- scission of surface-bound CCHCO into surface-bound CHC and CO on Co(0001): RPBE//rev-vdW-DF2 activation barrier from the adsorbed reactant 0.48 eV
- clean NiSi(010) (Pnma setting, b the shortest axis), Cl atom (bonded to Si of the surface) of reacted HCl (split into Cl (on Si) and H (on Si)), coverage 0.89 per nm²: PBEsol ΔSCF on r2SCAN+rVV10 geometries (remark: its lab check passed, but had no case like this; the thin slab distorts; the surface is metastable, as it has a lower form; other products may be lower) core-level Cl 2p3/2 binding energy (from the Fermi level, calibrated to one measured line) 198.65 eV
- polar orthorhombic (Pca21) Hf0.5Zr0.5O2 with La on 12.5% of the cation sites and Nb on 12.5% of the cation sites, stress-free, one quasi-random Hf12Zr12La4Nb4O64 cell, uniform polarization reversal with oxygen crossing the cation planes, through Pbcm: HSE06 on r2SCAN+rVV10 geometries calculated band gap (at the transition state) 4.42 eV
- the gas-phase reaction GeCl3(OAc) → GeCl3 + OAc: PBE0-D3(BJ) (remark: not checked against measurements) bond dissociation enthalpy at 298 K 341.6 kJ/mol, reaction entropy at 298 K and 1 bar 192 J/(mol K)
- Si(001)-2×1 with H background coverage around the reaction site and one Ga surface atom at the nearest like site not bonded to that site, reaction Si2H6(g) → SiH3* + SiH3* (dissociative adsorption) at the two atoms of one dimer (bare Si and bare Si), no H on Ga, 2.36 nm² cell: r2SCAN+rVV10 zero-point correction to the activation barrier (from the adsorbed state) -0.05 eV, zero-point correction to the transition-state energy (relative to the separated reactants) -0.04 eV, zero-point correction to the adsorption energy before reaction 0.01 eV, zero-point correction to the reaction energy (from the separated reactants to the product) 0.04 eV
- amorphous MgSiO3, reaction Mg-O + H2O → Mg-OH + H-O of one molecule with one Mg-O bond, at one 1.99 Å bond picked as typical, with the attacked Mg bonded to 5 O, and the leaving O to 1 Si and 2 Mg at angles of 121° and 145° to the bond: PBE0-D3(BJ) on r2SCAN+rVV10 geometries (remark: a learned potential made the glass; the attacked bond doesn't fully break; the product is barely a minimum) calculated gap of the cell at Γ (at the transition state) 6.21 eV, calculated gap of the cell at Γ (in the product) 6.20 eV
- gas-phase dissociative electron attachment e⁻ + nBuNH2 → nPr + CH2NH2⁻, parent molecule: butylamine: B2GP-PLYP-D3(BJ)//ωB97X-D3(BJ) (remark: not checked against measurements) thermochemical threshold energy at 0 K 3.96 eV
- a Si vacancy near the interface of Si4O5N2 on Si(001), 8.9 Å into the Si from interface 2, at a site bonded to 4 Si: DFT (r2SCAN) (remark: one site in one model; one charge is only metastable; a nearby site is lower; a lower state of another sort isn't counted; the same calculation in HSE06 missed its lab check) transition level above valence band of Si (+2/+1) -0.22 eV
- w-AlN, Hg substitutional on Al (Hg_Al), net spin 1 μB at charge 0 and 0 μB at charge -1: HISS (remark: from an extrapolated curve; such barriers missed their lab check, and real ones can be far lower) classical capture barrier from the configuration-coordinate curves (hole capture at charge -1) 0.38 eV
- bare amorphous HfO2, etch step CH2F2(g) → CH2F (on 1 Hf and 1 O) + F (on 1 Hf) (CH2F2 breaking its C-F bond), 1.19 nm² cell: rev-vdW-DF2//r2SCAN+rVV10 (remark: not checked against measurements; one patch of a glass that a learned potential made) activation barrier (from the adsorbed state) 0.65 eV, transition-state energy (relative to the separated reactants) -0.14 eV, reverse barrier 2.60 eV
- HCHO/Ge(100) adsorption system, bare p(2×2) substrate with buckled dimers, coverage 0.78 per nm², intact: ωB97M-V//r2SCAN+rVV10 (remark: the same calculation in r2SCAN+rVV10 missed its lab check) adsorption energy (negative if bound) -1.32 eV
- polar orthorhombic (Pca21) ZrO2 with Ni on 9.38% of the cation sites and compensating vacancies on 4.69% of the O sites, stress-free, one quasi-random Zr29Ni3O61 cell, single domain, axis 1 the long one and 3 along the polarization as counted from fluorite: DFT-PBEsol (remark: not checked against measurements) piezoelectric constant d33 -0.9 pm/V, piezoelectric constant d31 8.7 pm/V, piezoelectric constant d32 -4.8 pm/V, piezoelectric constant d15 6.6 pm/V, piezoelectric constant d24 23.6 pm/V, piezoelectric constant d33,f of a clamped film (along c) -0.99 pm/V
- pair of neutral Ru and Rh atoms in vacuum, lowest electronic state found, relative to the separate atoms: scalar-relativistic MP2 (remark: not checked against measurements; less sure, as one determinant describes the pair poorly) interaction energy (2 Å apart) -1.914 eV
- amorphous SiO2 with 4.1 OH per nm², reaction O-H* + HfCl4 → O-HfCl3* + HCl at a full inhibitor layer of dichlorodimethylsilane (bound by SiMe2Cl2 + H* → SiC2H6Cl* + HCl; 2.8 per nm²), 1.45 nm² cell: ωB97M-V//r2SCAN+rVV10 (remark: not checked against measurements; one patch of a glass that a learned potential made; the slab has a lower form) transition-state energy (relative to the separated reactants) 0.16 eV, activation barrier (from the adsorbed state) 0.74 eV, shift of the transition-state energy by the inhibitor (inhibited less uninhibited surface, each at its best site) 0.87 eV, reaction energy (from the separated reactants to the adsorbed products) -0.28 eV, reaction energy (from the separated reactants to the separated products) 0.15 eV
- oxidation of the silicon model compound Si(SiH3)2(OH)–H at the Si–H bond with AcOOH in water, 3 further explicit waters, etchant at 1 mol/L, multistep oxidation: ωB97M-V/SMD//B3LYP-D4 (remark: this method missed its lab check) Gibbs energy barrier at 25 °C (largest rise from the reactants or any minimum reached first) 97.9 kJ/mol, log10 of the Eyring rate per bond in s⁻¹ (25 °C, 1 mol/L of etchant) -4.4, log10 of the second-order Eyring rate constant per bond in L mol⁻¹ s⁻¹ (25 °C, dilute limit) -4.4
- pair of neutral Cr and Hf atoms in vacuum, lowest electronic state found, relative to the separate atoms: scalar-relativistic PBE0 (remark: not checked against measurements) interaction energy (0.7 Å apart) 638.6 eV, interaction energy (0.8 Å apart) 358.1 eV, interaction energy (0.9 Å apart) 205.0 eV